Calculated properties

r2SCAN meta-GGA gives the (001) face of Ba5In5O12 (barium indium oxide) (P-1, no. 2) (top layer a half-occupied layer of O, then BaInO) a directionally averaged tensile surface stress of -0.6 N/m.
r2SCAN meta-GGA predicts that the (001) face of Zr3IrS (zirconium iridium sulfide) (Cmcm, no. 63) (top layer a half-occupied layer of S, then Zr) has a directionally averaged tensile surface stress of 1.6 N/m.
r2SCAN meta-GGA gives a four-layer hexagonal barium ruthenate(10-10) slab (top layer a half-occupied layer of Ba2O2, then 2 O) a directionally averaged tensile surface stress of 0.0 N/m.
r²SCAN+rVV10 predicts that an ordered Hg0.25Zn0.75Te(010) slab (Pmn21, no. 31) (top layer Zn2Te2, then Te) has a directionally averaged tensile surface stress of 0.2 N/m.
r2SCAN meta-GGA gives a cobalt monoboride(210) slab (Pnma, no. 62) (top layer B, then Co) a directionally averaged tensile surface stress of 4.7 N/m.
r2SCAN meta-GGA gives an ordered Zr0.25Ti0.75N(110) slab (Pm-3m, no. 221) (top layer a half-occupied layer of Ti2N2, then ZrTiN2) a directionally averaged tensile surface stress of 2.4 N/m.
r²SCAN+U predicts that the (10-11) face of TiVO3 (titanium vanadium oxide) (R-3, no. 148) (top layer O, then V) has a directionally averaged tensile surface stress of -0.6 N/m.
r2SCAN meta-GGA predicts that the (111) surface of Y2Ir5B4 (Fmmm) (ending in half a plane of Ir over Y) has a directionally averaged tensile surface stress of 1.6 N/m.